{"formula": "BaZn3S4", "sg": "I-42m", "xc": "DFT (r2SCAN)", "formation energy [eV/atom]": -1.18}
{"formula": "Zr2N2Te", "sg": "P63/mmc", "xc": "hybrid DFT (HSE06)", "formation energy [eV/atom]": -1.58}
{"formula": "HfTiCrC3", "sg": "P-6m2", "xc": "DFT (r2SCAN)", "formation energy [eV/atom]": -0.59}
{"formula": "Pt2IrTeSe5", "sg": "P2/m", "xc": "DFT (r2SCAN)", "formation energy [eV/atom]": -0.41}
{"formula": "MoZn2", "sg": "P63/mmc", "xc": "DFT (r2SCAN)", "formation energy [eV/atom]": -0.03}
{"formula": "DyNi4B", "sg": "P6/mmm", "xc": "DFT (r2SCAN)", "formation energy [eV/atom]": -0.49}
{"formula": "IrPtGa3", "sg": "Pnc2", "xc": "DFT (r2SCAN)", "formation energy [eV/atom]": -0.56}
{"formula": "HgBe4TeSe3", "sg": "Cm", "xc": "DFT (r2SCAN)", "formation energy [eV/atom]": -0.65}
{"formula": "ZnGa2GeAs4", "sg": "I-42m", "xc": "DFT (r2SCAN)", "formation energy [eV/atom]": -0.34}
{"formula": "RuPS", "sg": "P21/c", "xc": "r2SCAN+rVV10", "formation energy [eV/atom]": -0.79}
{"formula": "CoTiTa2O8", "sg": "C2/m", "xc": "r2SCAN+U", "formation energy [eV/atom]": -2.90}
{"formula": "brownmillerite La2Co2O5", "xc": "r2SCAN+U", "formation energy [eV/atom]": -2.62}
{"formula": "In2N", "sg": "P-3m1", "xc": "DFT (r2SCAN)", "formation energy [eV/atom]": 0.12}
{"formula": "MoB2O6", "sg": "C2", "xc": "hybrid DFT (HSE06)", "formation energy [eV/atom]": -2.17}
{"formula": "RhIrB2", "sg": "P-6m2", "xc": "DFT (r2SCAN)", "formation energy [eV/atom]": -0.34}
{"formula": "Sr2AlGeO6", "sg": "Fm-3m", "xc": "DFT-PBEsol", "formation energy [eV/atom]": -2.54}
{"formula": "Ca2ScTaO6", "sg": "P21/m", "xc": "DFT (r2SCAN)", "formation energy [eV/atom]": -3.48}
{"formula": "KSbTe", "sg": "P21/m", "xc": "r2SCAN+rVV10", "formation energy [eV/atom]": -0.65}
{"formula": "double perovskite Ca3WO6", "xc": "hybrid DFT (HSE06)", "formation energy [eV/atom]": -2.85, "expt.": "formation enthalpy = -2930.5 kJ/mol (298 K)"}
{"formula": "Na2Zn17", "sg": "R-3m", "xc": "DFT (r2SCAN)", "formation energy [eV/atom]": -0.05}
{"formula": "Tl2SiF6", "sg": "Fm-3m", "xc": "r2SCAN+rVV10", "formation energy [eV/atom]": -2.89}
{"formula": "Ru3OsSi4", "sg": "R-3m", "xc": "DFT (r2SCAN)", "formation energy [eV/atom]": -0.57}
{"formula": "LiCuF4", "sg": "P21/c", "xc": "DFT (r2SCAN)", "formation energy [eV/atom]": -2.19}
{"formula": "Na3AgCu4O8", "sg": "P2/m", "xc": "r2SCAN+U", "formation energy [eV/atom]": -0.96}